Cu3Ir in No. 194 by rev-vdW-DF2 => density of states N(E) averaged over approximately E_F ± 0.4 eV 0.903 states/eV per atom
MnCrB4 in P6/mmm, 2 + 2 superlattice by HSE => magnetization M 0.82 Bohr magnetons per atom
MoWAl10 in P321, 2 + 2 superlattice by HSE => density of states N(E) averaged over approximately E_F ± 0.4 eV 0.148 states/eV per atom, Hill shear modulus 109.7 GPa, Young's modulus (Voigt–Reuss–Hill average) 258.7 GPa, ν_H 0.179, polycrystalline P-wave velocity 7.479 km s⁻¹, polycrystalline transverse sound velocity 4.676 km s⁻¹
MgCdScN in P2/c, 2 + 2 superlattice by r²SCAN => density of states N(E) averaged over approximately E_F ± 0.4 eV 0.585 states/eV per atom
MAX-phase GaNTi2 by PET-OMAD-S (machine-learned potential) => ΔE_f -1.36 eV atom⁻¹
CHf2 in No. 164 by MS2 => density of states N(E) averaged over approximately E_F ± 0.4 eV 0.701 states/eV per atom
SeTe3Zn4 in No. 160 by r²SCAN => onset energy of strong light absorption (abs. coeff. 10/μm) 2.899 eV, reflectance R at λ = 589 nm 25.46 %, 589 nm refractive index 3.034, extinction coefficient k at 589 nm 0.088, 193 nm refractive index 1.962, extinction coefficient k at 193 nm 2.270
AlGa in No. 12, 4/4 SL by GGA-PBEsol => density of states N(E) averaged over approximately E_F ± 0.4 eV 0.367 states/eV per atom